First-principles data

At the r²SCAN+rVV10 level, the reaction SiH3CH3(g) → SiH2CH3* + H* (dissociative adsorption; SiH2CH3 goes to the C atom and H to the Si atom) at an atom of a step's edge and a top atom bonded to it (bare Si and bare C) on 4H-SiC(000-1) with single-bilayer steps and hydrogen passivation everywhere but the reaction site (A = 2.62 nm² per surface cell) shows a Si-C distance at the transition state (a bond that the reaction forms) of 2.69 Å, a H-Si distance at the transition state (a bond that the reaction forms) of 1.70 Å, a Si-H distance at the transition state (a bond that the reaction breaks) of 1.63 Å and a lower bound on the transition state's imaginary frequency of 130 cm-1.